Calculated properties

r2SCAN-L gives Sr4CdInSi2 (Pmm2) (1 + 1 superlattice) a reflectance at 589 nm of 44.01 %, a n at 589 nm of 2.720, a k at 589 nm of 2.365, a n at 193 nm of 0.995 and a k at 193 nm of 1.553.

PBEsol predicts that NiAs-type IrSn (P63/mmc) has a reflectance at 589 nm of 58.59 %, a n at 589 nm of 2.165, a k at 589 nm of 3.301, a n at 193 nm of 1.474 and a k at 193 nm of 2.394.

r2SCAN predicts that ordered Ta<sub>0.5</sub>Nb<sub>0.5</sub>Zn<sub>2</sub>Tl (#123) (2 + 2 superlattice) (remark: doubtful: the k-mesh, or the interpolation on it, may be too coarse) has a reflectance at 589 nm of 47.98 %, a n at 589 nm of 4.070 and a k at 589 nm of 2.364.

EV93 predicts that Al<sub>2</sub>AsInNP (#6) (1 + 1 superlattice) has a reflectance at 589 nm of 26.69 %, a n at 589 nm of 3.108, a k at 589 nm of 0.287, a n at 193 nm of 1.860 and a k at 193 nm of 2.345.

PBEsol gives PbPdPtYb (#123) (3 + 3 superlattice) a reflectance at 589 nm of 66.92 %, a n at 589 nm of 1.931, a k at 589 nm of 3.841, a n at 193 nm of 1.270 and a k at 193 nm of 1.795.

rMS-RPBEl predicts that Ag<sub>5</sub>Pd<sub>5</sub>Sn<sub>2</sub> (#47) (1 + 1 superlattice) has a reflectance at 589 nm of 66.79 %, a k at 589 nm of 3.795, a n at 193 nm of 1.314 and a k at 193 nm of 1.617.

SCAN+rVV10 gives Cu<sub>3</sub>Ni<sub>3</sub>Sn<sub>2</sub> (#187) (1 + 1 superlattice) a reflectance at 589 nm of 52.38 %, a n at 589 nm of 2.464, a k at 589 nm of 2.949, a n at 193 nm of 1.579 and a k at 193 nm of 2.088.

PBEsol gives AlAu<sub>2</sub>BaGa (#11) (2 + 2 superlattice) a reflectance at 589 nm of 68.83 %, a k at 589 nm of 4.008, a n at 193 nm of 0.970 and a k at 193 nm of 1.742.

OFR2 gives Sr4Ag4AsPBi2 (P3m1) (1 + 1 superlattice) a reflectance at 589 nm of 49.98 %, a n at 589 nm of 5.063, a k at 589 nm of 1.932, a n at 193 nm of 1.409 and a k at 193 nm of 1.792.

r2SCAN gives YLuBiO2 (Cmmm) (1 + 1 superlattice) (remark: doubtful) a reflectance at 589 nm of 7.983 %, a n at 589 nm of 1.780 and a k at 589 nm of 0.094.

r2SCAN predicts that Cr<sub>4</sub>NbV (#51) (2 + 2 superlattice) has a reflectance at 589 nm of 66.06 %, a n at 589 nm of 4.960, a k at 589 nm of 4.789, a n at 193 nm of 0.939 and a k at 193 nm of 2.674.

rSCAN predicts that Ag<sub>3</sub>Mg<sub>3</sub>Pt<sub>2</sub> (#166) (1 + 1 superlattice) has a reflectance at 589 nm of 61.41 %, a n at 589 nm of 1.964, a k at 589 nm of 3.402, a n at 193 nm of 1.052 and a k at 193 nm of 1.474.

r2SCAN gives CoGaMn<sub>2</sub> (#216) (remark: doubtful: the run may have ended in a false, metastable or unconverged electronic or spin state) a reflectance at 589 nm of 47.79 % and a n at 193 nm of 1.633.

r2SCAN gives GaGeSc<sub>2</sub>Ti<sub>2</sub> (#129) (2 + 2 superlattice) a reflectance at 589 nm of 50.94 %, a n at 589 nm of 3.054, a k at 589 nm of 2.910, a n at 193 nm of 1.967 and a k at 193 nm of 2.181.

GAM predicts that InN (indium mononitride) (#136) has a reflectance at 589 nm of 21.20 %, a n at 589 nm of 2.565, a k at 589 nm of 0.559, a n at 193 nm of 1.912 and a k at 193 nm of 1.174. As measured, InN (wurtzite, P63mc) has a refractive index of 2.9 (300 K).

MS2 predicts that BaSiGe (P2/m) (1 + 1 superlattice) has a reflectance at 589 nm of 45.02 %, a n at 589 nm of 3.878, a k at 589 nm of 2.102, a n at 193 nm of 0.782 and a k at 193 nm of 2.159.